First-principles data

formula  symmetry  case  theory  result
Al2MgO4  Imma  -  r2SCAN  total-energy difference E − E_Fd-3m 39.02 meV atom⁻¹
PbY4Ge7  Cm  -  r2SCAN  mean atomic volume 22.5 A^3/atom
Zn3CaSeTe3  R3m  (0001) biaxial strain, ε = -1.6%  r2SCAN  a 4.312 Å; lattice constant c 44.16 Å; ρ_calc 4.888 g/cm^3; average nearest-neighbor distance 2.612 Å; distance from zinc to the closest atom in its first coordination shell 2.460 Å; maximum first-shell Zn–neighbour separation r_max 2.657 Å
YLaO3  P-3m1  at 2.5 GPa  LDA (VWN)  calculated direct gap E_g,dir 3.840 eV